| crystal | space group | case | functional | remark | result |
|---|---|---|---|---|---|
| CaIr2RhAl4 | R-3m | - | r2SCAN+SOC | - | density of states within about 0.2 eV of the Fermi level 0.158 states/eV per atom |
| CsKMnCl4Br2 | I-4m2 | - | LDA | doubtful: it includes the strain energy of another functional's geometry | energy of mixing from K2MnCl4Br2 and Cs2MnCl4Br2 in the I4/mmm structure 8.045 meV/atom |
| In2Ga2Se3Te | P1 | Si dopant on a Ga site (next to 1 Ga and 3 Se), site fraction 1/8 | HSE06+D3(BJ) | - | computed widest gap near the Fermi level 1.000 eV; computed gap between filled and empty levels 0.000 eV |
| Nb2AlC MAX phase | P63/mmc | Hg substituting for Al, 1 in 8 | mBEEF | doubtful: it includes the strain energy of another functional's geometry | substitution energy 1.00 eV |